Compound, System, observed, Theory, Theoretical band gap [eV]
4H-carborundum, -1% biaxial strain in the (11-20) plane, "unstrained SiC (4H, P63mc): band gap 3.26 eV (300 K)", DD-r2SCANH, 3.38